Calculated properties

| Compound | Space group | Method | Remark | Highest zone-center phonon frequency [cm-1] |
|---|---|---|---|---|
| TaNbAs₂ | Imm2, No. 44 | DFT (PBEsol) | without LO-TO splitting | 275 |